At the r2SCAN+rVV10 level, a C atom (in a molecule with no bond to the surface; bonded to 3 H and O) of intact adsorbed Hf(MeCp)2Me(OMe) on CH3-functionalized a-SiO2 with 4.1 Si-CH3 sites per nm² (adsorption density 0.69 nm⁻²) (remark: one small patch, and a learned potential made the glass) shows a z coordinate relative to the highest non-hydrogen atom of the slab without adsorbate of -1.1 Å.
According to r2SCAN+rVV10, an F atom (bonded to Ta; F-Ta 1.85 Å) of intact adsorbed TaF5 on OH/H-terminated Si(100)-(2×1) (one of each per dimer, all OH on the same side of the dimer row) (adsorption density 0.85 nm⁻²) (remark: the surface is metastable, as it has a lower form) has a z coordinate relative to the highest non-hydrogen atom of the slab without adsorbate of 2.8 Å.
According to r2SCAN+rVV10, an N atom (in C6H18N3Ta; bonded to 2 C and Ta; N-C 1.44 to 1.45 Å, N-Ta 2.04 Å) of the adsorbed product of the step O-H* + O-Ta(NMe2)4* → (O)2Ta(NMe2)3* + HNMe2 (earlier: Ta(NMe2)5 binds at O-H and loses NMe2 as HNMe2) on hydroxylated hexagonal La2O3(0001) surface at a coverage of 10.0 OH nm⁻² (adsorption density 0.83 nm⁻²) (remark: one of several forms of this termination; the surface is metastable, as it has a lower form; the product may have lower forms) has a z coordinate relative to the highest non-hydrogen atom of the slab without adsorbate of 2.2 Å.
According to r2SCAN+rVV10, a Cl atom (bonded to Si, and to Zr of the surface; Cl-Si 2.15 Å, Cl-surface Zr 2.81 Å) of intact adsorbed SiHCl3 on clean (-111)-oriented monoclinic ZrO2 surface (adsorption density 0.75 nm⁻²) (remark: at best metastable, as a reacted form is lower) has a z coordinate relative to the highest non-hydrogen atom of the slab without adsorbate of 1.5 Å.
At the r2SCAN+rVV10 level, a Zr atom (in C9H17N2Zr; bonded to 2 N and 5 C, and to 2 N of the surface) of the adsorbed product of the step N-H* + ZrCp(NMe2)3 → N-Zr(C5H5)(NMe2)2* + HNMe2 on AlN(10-10), with one NH2 on each top Al and one H on each top N (coverage 1.08 per nm²) (remark: the product may have lower forms) shows a z coordinate relative to the highest non-hydrogen atom of the slab without adsorbate of 1.8 Å.
At the r2SCAN+rVV10 level, an F atom (in C5HF6O2; bonded to C; F-C 1.33 Å; one of 3 alike) of reacted hexafluoroacetylacetone (enol) (split into C5HF6O2 (on Hf) and H (on O)) on monoclinic HfO2(001) after fluorination, with 7.6 F atoms/nm² in bridge sites (adsorption density 0.95 nm⁻²) (remark: one of several forms of this termination; the surface is metastable, as it has a lower form; other products may be lower) shows a z coordinate relative to the highest non-hydrogen atom of the slab without adsorbate of 3.1 Å.
At the r2SCAN+rVV10 level, a Nb atom (in Cl3Nb; bonded to 3 Cl, and to 4 Si and 3 Co of the surface) of reacted NbCl5 (split into Cl3Nb (on Co and Si) and 2 × Cl (on Si)) on bare CoSi2(111), ending in a Si-Co-Si trilayer (coverage 0.91 per nm²) (remark: other products may be lower) shows a z coordinate relative to the highest non-hydrogen atom of the slab without adsorbate of 1.2 Å.